DFT results

[PET-OMAD-S+D3(BJ) (machine-learned potential)] Ta2NiS5 (Cmcm), +0.5% biaxial strain in the (010) plane: lowest optical phonon at the zone centre (negative if imaginary) = 42.99 cm⁻¹
[DFT-PBEsol] BaSrZr2O6 (P4/mmm), +3% biaxial strain in the (001) plane, other dimensions held (remark: doubtful): hole mass (harmonic mean over directions) = 1.302 m_e
[DFT-PBEsol] WMoMnB2 (No. 65): density of states within about 0.2 eV of the Fermi level = 0.499 states/eV per atom, spin polarisation near the Fermi level = 9.67 %, largest spin moment on one atom = 1.836 μB
[PET-MAD-S 1.6 (machine-learned potential)] ZrTiH2 (Pm), -0.75% biaxial strain in the (001) plane: energy relative to the unstrained cell = 0.800 meV/atom, mean in-plane stress, positive in tension = -1.487 GPa